Simulation summary

[r²SCAN ΔSCF on r²SCAN+rVV10 geometries] clean α-Al2O3(0001) surface, surface Al atom (bonded to 3 O, and to F of the adsorbate; 0.5 Å above the adsorbate-free surface's top heavy atom; one of 2 alike) beside reacted WF6 (split into F4W (on Al and O) and 2 × F (on Al)), θ = 0.73 nm⁻² (remark: its lab check passed, but had no case like this; its calibration, in a metal, may not carry over; other products may be lower): Al 2p3/2 core-electron binding energy (CEBE) from the adsorbate-free substrate's vacuum level on a scale anchored to one measured line = 78.49 eV